We ran HSE06 on the barium manganese nitride Ba<sub>2</sub>MnN<sub>3</sub> (P-1, No. 2) and found that its calculated band gap E<sub>g</sub> is 1.30 eV.